1. elemental silicon, tin–cobalt complex (Sn_Si–Co_i), charge +1, spin 1, about C2v symmetry, nucleus: Si with 4 Si at 2.35 to 2.39 Å and 1 Co at 2.40 Å, 2.4 Å from the atom with the most spin, mean of 2 alike: r2SCAN on HSE06 geometries (remark: the isotropic part lacks core polarization) isotropic ²⁹Si hyperfine coupling a -10.9 MHz, axial ²⁹Si hyperfine coupling b (A∥ = a + 2b) 1.88 MHz
2. 4H-carborundum, fluorine–phosphorus complex (F_C–P_C), 4H polytype, charge +1, spin 1/2, on the quasi-cubic site of C and the quasi-cubic site of C, about C1 symmetry, nucleus: Si with 4 C at 1.87 to 1.90 Å, 2.98 Å from the atom with the most spin: r2SCAN on HSE06 geometries (remark: the isotropic part lacks core polarization) isotropic ²⁹Si hyperfine coupling a -23.1 MHz, axial ²⁹Si hyperfine coupling b (A∥ = a + 2b) -1.16 MHz